## AlGaCdS4 (I-4)
r²SCAN shifted to the HSE06 gap results
refractive index at long wavelengths: 2.23
electronic permittivity: 4.99
refractive index at 589 nm: 2.32
birefringence at long wavelengths: 0.026
birefringence at 589 nm: 0.026
Abbe number: 19

## NiMn(OH)2Cl2 (P3m1)
r²SCAN+U+rVV10 shifted to the HSE06 gap results
refractive index at long wavelengths: 1.83
electronic permittivity: 3.35
refractive index at 589 nm: 1.86
birefringence at long wavelengths: 0.011
birefringence at 589 nm: 0.014
Abbe number: 40

## MoB2O6 (C2)
r²SCAN shifted to the HSE06 gap results
refractive index at long wavelengths: 2.01
electronic permittivity: 4.03
refractive index at 589 nm: 2.07
birefringence at long wavelengths: 0.114
birefringence at 589 nm: 0.135
Abbe number: 23

## AgGdBaSeS2 (Cmcm)
r²SCAN+rVV10 shifted to the HSE06 gap results
refractive index at long wavelengths: 2.48
electronic permittivity: 6.14
refractive index at 589 nm: 2.64
birefringence at long wavelengths: 0.059
birefringence at 589 nm: 0.078
onset of direct absorption at 1 per μm: 2.99 eV

## Sr2H2S (P-3m1)
r²SCAN shifted to the HSE06 gap results
refractive index at long wavelengths: 1.93
electronic permittivity: 3.71
refractive index at 589 nm: 1.99
birefringence at long wavelengths: 0.020
birefringence at 589 nm: 0.025
Abbe number: 19

## NiFrP3O9 (R32)
r²SCAN+U shifted to the HSE06 gap results
refractive index at long wavelengths: 1.56
electronic permittivity: 2.44
refractive index at 589 nm: 1.57
birefringence at long wavelengths: 0.020
birefringence at 589 nm: 0.021
Abbe number: 73

## BiRbTe2 (R-3m)
r²SCAN+rVV10 shifted to the HSE06 gap results
refractive index at long wavelengths: 3.28
electronic permittivity: 10.7
refractive index at 589 nm: 4.65
birefringence at long wavelengths: 0.422
birefringence at 589 nm: 1.362
onset of direct absorption at 1 per μm: 1.87 eV

## Fe2CuCaBa2F14 (C2/c)
r²SCAN+U shifted to the HSE06 gap results
refractive index at long wavelengths: 1.50
electronic permittivity: 2.26
refractive index at 589 nm: 1.51
birefringence at long wavelengths: 0.007
birefringence at 589 nm: 0.007
Abbe number: 84

## MoIn2Ba3O9 (Immm)
r²SCAN shifted to the HSE06 gap results
refractive index at long wavelengths: 2.15
electronic permittivity: 4.63
refractive index at 589 nm: 2.23
birefringence at long wavelengths: 0.012
birefringence at 589 nm: 0.015
Abbe number: 18

## Rb3Ag3MgCl8 (R-3m)
r²SCAN+rVV10 shifted to the HSE06 gap results
refractive index at long wavelengths: 1.71
electronic permittivity: 2.92
refractive index at 589 nm: 1.73
birefringence at long wavelengths: 0.012
birefringence at 589 nm: 0.014
Abbe number: 43

## B2SO6 (Ibam)
r²SCAN shifted to the HSE06 gap results
refractive index at long wavelengths: 1.64
electronic permittivity: 2.70
refractive index at 589 nm: 1.65
birefringence at long wavelengths: 0.017
birefringence at 589 nm: 0.017
Abbe number: 91

## C13H13N3OS (P21)
r²SCAN+rVV10 shifted to the HSE06 gap results
refractive index at long wavelengths: 2.00
electronic permittivity: 4.00
refractive index at 589 nm: 2.18
birefringence at long wavelengths: 0.164
birefringence at 589 nm: 0.203
Abbe number: 5.0